DFT results

According to r²SCAN, dissolved Hf in Ir [Fm-3m] (remark: this method missed its lab check on differences between solutes) has an equilibrium activation energy of diffusion by vacancies, from its most stable site of 4.17 eV.